polar orthorhombic (Pca21) ZrO2 with Ca on 6.25% of the cation sites and Nb on 12.5% of the cation sites, stress-free, one quasi-random Zr26Nb4Ca2O64 cell | r²SCAN (remark: not checked against measurements) | BH 186 GPa | Hill average of the shear modulus, μH 94 GPa
monoclinic Hf0.5Zr0.5O2 (P21/c) alloyed with Y and V at 9.38% and 9.38% of the metal sites, respectively, fully relaxed Hf13Zr13Y3V3O64 supercell, one special quasi-random structure | r2SCAN+rVV10 (remark: not checked against measurements) | BH 187 GPa | Hill average of the shear modulus, μH 79 GPa
monoclinic ZrO2 (P21/c) alloyed with Ga and V at 9.38% and 9.38% of the metal sites, respectively, fully relaxed Zr26Ga3V3O64 supercell, one special quasi-random structure | r2SCAN+rVV10 (remark: not checked against measurements) | BH 189 GPa | Hill average of the shear modulus, μH 77 GPa
polar o-ZrO2 co-doped with cation-site La (6.25%) and anion-site Cl (3.12%), fully relaxed Zr30La2O62Cl2 supercell, one special quasi-random structure | GGA-PBEsol (remark: not checked against measurements) | BH 182 GPa | Hill average of the shear modulus, μH 92 GPa
polar o-HfO2 co-doped with cation-site La (3.12%) and anion-site H (1.56%), fully relaxed Hf31LaO63H supercell, one special quasi-random structure | r2SCAN+rVV10 (remark: not checked against measurements) | BH 221 GPa | Hill average of the shear modulus, μH 116 GPa
t-phase ZrO2 (space group P42/nmc) with 3.12 cation% Ge and 3.12 cation% Ce, fully relaxed Zr30GeCeO64 supercell, one special quasi-random structure | r2SCAN+rVV10 (remark: not checked against measurements) | BH 191 GPa | Hill average of the shear modulus, μH 73 GPa
Ca-substituted polar orthorhombic Hf0.75Zr0.25O2 with Ca on 6.25% of cation sites and 3.12% of the O sites vacant to compensate it, fully relaxed Hf23Zr7Ca2O62 supercell, one special quasi-random structure | GGA-PBEsol (remark: not checked against measurements) | BH 205 GPa | Hill average of the shear modulus, μH 97 GPa
polar o-Hf0.5Zr0.5O2 co-doped with cation-site Sc (3.12%) and anion-site F (1.56%), fully relaxed Zr16Hf15ScO63F supercell, one special quasi-random structure | HSE (remark: not checked against measurements) | BH 213 GPa | Hill average of the shear modulus, μH 113 GPa
tetragonal P42/nmc phase of ZrO2 with Mg on 3.12% of the cation sublattice, 1.56% of O sites vacant for charge compensation and a further 1.56% vacant without compensation, fully relaxed Zr31MgO62 supercell, one special quasi-random structure | r2SCAN+rVV10 (remark: not checked against measurements) | BH 188 GPa | Hill average of the shear modulus, μH 70 GPa
tetragonal (P42/nmc) ZrO2 with Ho on 12.5% of the cation sites and compensating vacancies on 3.12% of the O sites, stress-free, one quasi-random Zr28Ho4O62 cell | r2SCAN+rVV10 (remark: not checked against measurements) | BH 191 GPa | Hill average of the shear modulus, μH 69 GPa
scandium-doped Hf0.25Zr0.75O2, monoclinic P21/c polymorph, 12.5% cation-site substitution, 3.12% of O sites vacant as compensation, fully relaxed Zr21Hf7Sc4O62 supercell, one special quasi-random structure | r2SCAN+rVV10 (remark: not checked against measurements) | BH 182 GPa | Hill average of the shear modulus, μH 89 GPa
polar o-ZrO2 co-doped with cation-site V (6.25%) and anion-site N (3.12%), fully relaxed Zr30V2O62N2 supercell, one special quasi-random structure | LDA (remark: not checked against measurements) | BH 173 GPa | Hill average of the shear modulus, μH 94 GPa
tetragonal (P42/nmc) Hf0.75Zr0.25O2 with Mg on 3.12% of the cation sites and compensating vacancies on 1.56% of the O sites, stress-free, one quasi-random Hf23Zr8MgO63 cell | r2SCAN+rVV10 (remark: not checked against measurements) | BH 134 GPa | Hill average of the shear modulus, μH 44 GPa
polar orthorhombic (Pca21) Hf0.5Zr0.5O2 with Y on 6.25% of the cation sites and Cl on 3.12% of the anion sites, stress-free, one quasi-random Hf15Zr15Y2O62Cl2 cell | HSE (remark: not checked against measurements) | BH 189 GPa | Hill average of the shear modulus, μH 103 GPa
gallium-doped Hf0.75Zr0.25O2, monoclinic P21/c polymorph, 12.5% cation-site substitution, 3.12% of O sites vacant as compensation, fully relaxed Hf21Zr7Ga4O62 supercell, one special quasi-random structure | r2SCAN+rVV10 (remark: not checked against measurements) | BH 195 GPa | Hill average of the shear modulus, μH 81 GPa
holmium-doped ZrO2, monoclinic P21/c polymorph, 6.25% cation-site substitution, 1.56% of O sites vacant as compensation, fully relaxed Zr30Ho2O63 supercell, one special quasi-random structure | r2SCAN+rVV10 (remark: not checked against measurements) | BH 181 GPa | Hill average of the shear modulus, μH 87 GPa